Computed values

* CaHgSn intermetallic, film, in (10-10) orientation,, about 8 Å thick, with Ag for the outermost Hg: DFT-r2SCAN electronic DOS in a window of about ±0.2 eV centered on the Fermi energy 0.530 states/eV per atom
* Be12Mo (space group I4/mmm): mBEEF electronic DOS in a window of about ±0.4 eV centered on the Fermi energy 0.154 states/eV per atom